Computed values

Compound; Symmetry; Theory; Result
LaIn₂SnTe₄; P2/m, #10; r2SCAN+rVV10; "interband ε_2 at 3 eV 20; interband ε_2 at 5 eV 6.3"
Y8Si3Te3Se; R-3m; r2SCAN+rVV10; calculated band gap E_g 0.00 eV